First-principles data

HSE06 hybrid DFT run on a Si vacancy near the interface of HfO2/SiO2 on Si(110), 0.6 Å into the Si from interface 4, the lower (110) face of Si against SiO2, at a site bonded to 1 O + 3 Si (remark: one site in one model; one charge is only metastable; the defect moves or rebonds away from this site; includes a wider rearrangement of the stack; not converged with the cell's size; this method missed its lab check) finished: +1/0 trap level above the silicon valence band edge = -0.38 eV, distance of the (+1/0) trap level below E_C of Si = 1.51 eV, (+1/0) charge transition level above the a-HfO₂ VBM = 2.20 eV, E_C − E_t (+1/0, a-HfO₂) = 3.35 eV, (+1/0) charge transition level above the a-SiO₂ VBM = 3.21 eV, E_C − E_t (+1/0, a-SiO₂) = 4.27 eV
r2SCAN meta-GGA run on trigonal Ni₂Al₃ (P3̄m1), suspended (112̄0)-oriented film, 1.4 nm in thickness,, 7-layer slab at 300 K, current in the [0001] direction (remark: not checked against measurements) finished: width-normalized ballistic conductance = 10.2 G₀/nm, ballistic Landauer conductance per cross-sectional area G/A = 0.564 ×10¹⁵ S/m², ballistic G/A as a fraction of the bulk value = 1.32, σ/σ_bulk (same constant τ) = 1.04
r²SCAN+rVV10 run on monoclinic P21/c HfO₂ (001) film sandwiched between short-circuited Ru(0001) electrodes, 8 cation planes thick, clamped to the polar phase's lattice, twofold axis a along the polar phase's long axis, hcp Ru strained to fit the film, abrupt single-domain model (remark: not checked against measurements; the electrode is strained by up to 6.4%) finished: strength of the electric field in the film perpendicular to its plane = 0.1 MV/cm
r²SCAN+rVV10 run on non-crystalline HfAl₂O₅, reaction Hf-O + HBr → Hf-Br + H-O of one molecule with one Hf-O bond, one 2.04 Å bond screened for low saddle-point and product energies, nearest neighbours 7 O for the attacked Hf and 3 Hf for the leaving O, whose remaining bonds lie 99° and 111° from this one (remark: a learned potential made the glass; other bonds change too; the molecule falls apart with no barrier) finished: ΔE_ZPE for the reaction (starting from the free gas and the empty glass) = 0.18 eV